Computed values

crystal; symmetry; system; functional; result
FeMoO3; R-3; -; r2SCAN+U; energy of formation -1.8 eV/atom
VN2O7; Pbca; no spin; r2SCAN+U+rVV10; energy of formation -1.0 eV/atom
CoPt2Te4; P3m1; -; r2SCAN+rVV10; "largest atomic moment 2.18 μB; size of the spin polarisation at Fermi level 18 %"
RbTiTe2; R-3m; (10-14) surface; r2SCAN+rVV10; work function 3.5 eV